Computed values

According to r2SCAN-D4//ωB97X-D3(BJ), Cl⁻ formation from gaseous BaCl2 by electron-induced ion-pair dissociation, leaving BaCl⁺ (remark: not checked against measurements) has a thermochemical onset at 0 K of 6.37 eV.
At the CCSD(T)//ωB97X-D3(BJ) level, the gas-phase dissociative electron attachment e⁻ + LaH(NHMe)2 → LaH(NHMe) + NHMe⁻ (remark: not checked against measurements) shows a thermochemical onset at 0 K of 3.36 eV.
At the B2GP-PLYP-D3(BJ)//ωB97X-D3(BJ) level, dissociative ionization of gas-phase CFCl by electron impact to give CF⁺ + Cl + 2e⁻ (remark: this method's mean absolute error is over its lab check's limit) shows a thermochemical onset at 0 K of 12.51 eV.
According to ωB97M-V//ωB97X-D3(BJ), the gas-phase dissociative ionization e⁻ + Si(tBu)Cl3 → Si(tBu)Cl2⁺ + Cl + 2 e⁻ (remark: not checked against measurements) has a thermochemical onset at 0 K of 11.79 eV.